Computed values

BaZnCu (P-6m2) was studied in r2SCAN, where its ρ(300 K) equals 25.1 uOhm cm.
Within HSE06, Sr2GeO4 (Ama2) (-3% biaxial strain in the (010) plane, other dimensions held) is found to have a calculated minimum direct band gap of 5.093 eV.